thermal ALD of NiSi with an Ni[iPrNC(CH3)NiPr]2 half-cycle followed by a SiH4 half-cycle on Ni/Si-terminated NiSi(111), doses: 10 Pa for 2 s then 100 Pa for 10 s, with 5 s purges, iPr-amd: N,N'-diisopropylacetamidinate / a mean-field microkinetic model on RPBE//rev-vdW-DF2 (worse than guessing on published processes) (remark: this model missed its lab check; growth from the precursor alone may be false; the precursor already loosens a ligand as it lands; the model has no sink for the precursor's carbon, so any that stays limits growth; no growth of NiSi; that may be false, as this functional puts deposition too far uphill) / net Ni growth per cycle (300 °C): 0.00 atoms/nm² / net Si growth per cycle (300 °C): 0.044 atoms/nm²
thermal ALD of Ni on Ni(111) using Ni(dmap)2 followed by CH3OH, doses: 10 Pa for 2 s then 100 Pa for 10 s, with 5 s purges, dmap: 1-dimethylamino-2-propoxide / a mean-field microkinetic model on rev-vdW-DF2 (worse than guessing on published processes) (remark: this model missed its lab check; may miss an oxide, with no Hubbard U; the model has no sink for the precursor's carbon, so any that stays limits growth; unlimited, CVD-like growth from an endless supply of gas, with solid C favoured; the precursor alone deposits more if its residues can form a compound) / net Ni growth per cycle (400 °C): 0.17 atoms/nm²